With HSE06 hybrid DFT, we obtain for Zr_C in 4H-SiC (4H, C k site, +2 charge state, off-center Zr) (remark: from a small supercell, whose images affect the defect strongly) a Zr self-force constant along the softest principal axis of 11.2 eV/Å², a middle eigenvalue of the on-site force-constant matrix of Zr of 21.9 eV/Å² and a largest eigenvalue of the on-site force-constant matrix of Zr of 39.3 eV/Å².

Calculations on Zr_Zn in B4 ZnO (in the q = +2 charge state) with r2SCAN meta-GGA yield a Zr self-force constant along the softest principal axis of 24.4 eV/Å², a middle eigenvalue of the on-site force-constant matrix of Zr of 30.6 eV/Å² and a largest eigenvalue of the on-site force-constant matrix of Zr of 30.6 eV/Å².